Crystal	Space group	Case	Theory	Remark	Result	lab value
W3Ni	#225	-	DFT (LDA)	without LO-TO splitting	maximum zone-center phonon frequency (no LO-TO splitting) 193 cm-1	-
LiHNb2O6	#146	-	DFT-PBE	doubtful	m_e* 1.83 m_e	-
Zn3SeTe2	#156	-	r2SCAN+D3(BJ)	-	harmonic average of the effective mass of holes over crystal directions 0.273 m_e	-
Ti2AlCuO6	#146	biaxial ε_∥ = +2.4%, (0001) plane	r2SCAN+D3(BJ)	doubtful	static ε_r 30	-
CdAgHf2	#99	-	DFT-PBEsol	-	lowest q = 0 optical phonon frequency ν_opt (minus sign if imaginary) 91.11 cm-1	-
ordered AlP0.5As0.5	#160	-	r2SCAN+D3(BJ)	-	lowest q = 0 optical phonon frequency ν_opt (minus sign if imaginary) 94.78 cm-1	-
wurtzite zinc(II) sulfide	-	uniaxial strain ∥ [11-20]: +2.4%	Stillinger-Weber (force field)	-	E_strained − E_unstrained 2.143 meV atom⁻¹; uniaxial stress (tension positive) 1.558 GPa	-
indium(II) sulfide (InS)	#12	(001)-plane biaxial strain: +1%, cell clamped out of plane	PBE+D3(BJ)	-	m_e* 0.28 m_e	unstrained InS (orthorhombic, Pnnm): electron mass = 0.4 m_e
L12 MnPd3	Pm-3m	-	DFT (LDA)	-	net magnetization 1.1 μ_B/atom	-
TiZrCaBaO6	#216	-	DFT (r2SCAN)	doubtful: it includes the strain energy of another functional's geometry	ΔE_f -3.4 eV/atom	-
AuRuV2O7	C2	-	DFT-PBE	-	maximum atom-resolved spin moment 0.563 μB	-
Sr3SiS	P3m1	at 2 GPa	DFT (r2SCAN)	-	calculated band gap E_g 0.8 eV	-
GeGa2Te4	-	two-dimensional structure	DFT-PBE	-	lowest q = 0 optical phonon frequency ν_opt (minus sign if imaginary) -51.84 cm-1	-
TiNbHf2O8	#111	biaxial ε_∥ = -0.75%, (001) plane	DFT-PBEsol	-	unit-cell parameter a 4.995 Å; lattice strain perpendicular to the (001) planes 0.400 %	-
Rh3YC	#221	+3% axial strain along [111] at fixed cross-section	DFT-PBEsol	without LO-TO splitting	maximum zone-center phonon frequency (no LO-TO splitting) 347 cm-1	-
Zn4Te3Se	P-43m	-	PET-MAD-S 1.6 (machine-learned potential)	without LO-TO splitting	maximum zone-center phonon frequency (no LO-TO splitting) 189 cm-1	-
Pt2NiRu	#123	constrained to the RuNiCu2 lattice	DFT-PBEsol	-	mean distance to the closest neighbouring atom 2.509 Å; mean Pt-site bond distance (CN = 12) 2.556 Å	-
wurtzite InSb	P63mc	-0.5% biaxial strain in the (11-20) plane	DFT-PBE	-	lattice strain perpendicular to the (11-20) planes 0.386 %	-
InTlMg10	#5	-	DFT-PBE	-	volume per atom 23 Å3/atom	-
SnInLi	#194	-	revPBE+D3(BJ)	doubtful: it includes the strain energy of another functional's geometry	ΔE_f -0.2 eV/atom	-
AgNi	#166	constrained to the NiCu lattice	vdW-DF2	doubtful	average DOS within approximately ±0.2 eV of the Fermi level 0.801 states/eV per atom; spin polarization near the Fermi level -26.22 %	-
Cu3Ni2	#12	uniaxial strain ∥ [100]: -1%	DFT-PBEsol	-	volume per atom 11 Å3/atom	-
ordered Zr0.5Hf0.5O2	#26	-	RPBE	-	ΔE_f -3.3 eV/atom	-
SnNi2Hf2	#127	uniaxial strain ∥ [100]: +1.5%	MS2	-	average DOS within approximately ±0.2 eV of the Fermi level 0.430 states/eV per atom	-
ScIn2GaN4	P3m1	at 7.5 GPa	GW (G0W0 from PBE)	-	calculated band gap E_g 1.6 eV	-
La2Y2Al2O9	P3m1	-	MACE-MPA-0 (machine-learned potential)	-	ΔE_f -3.1 eV/atom	-
AlGaMn4P4	#12	-	DFT-PBE	-	ΔE_f -0.2 eV/atom	-
Bi2Sn2Ni3	#8	biaxial ε_∥ = -2%, (010) plane	MACE-MPA-0 (machine-learned potential)	-	E_strained − E_unstrained 5.824 meV atom⁻¹; mean in-plane normal stress in the tension-positive convention -2.475 GPa	-
tetragonal perovskite lead titanium oxide	-	+1.5% axial strain along [110] at fixed cross-section	GW (G0W0 from LDA)	-	calculated band gap E_g 3.6 eV	-
AlTlMg2	#216	-	MS2	-	ΔE_f 0.1 eV/atom	-
Ir2ThSi2	#129	biaxial ε_∥ = +1.5%, (001) plane	DFT-PBEsol	-	lowest q = 0 optical phonon frequency ν_opt (minus sign if imaginary) 76.58 cm-1	-
germanium(IV) selenide (GeSe2)	-	two-dimensional structure	DFT (LDA)	-	E_vac − E_F 5.7 eV	-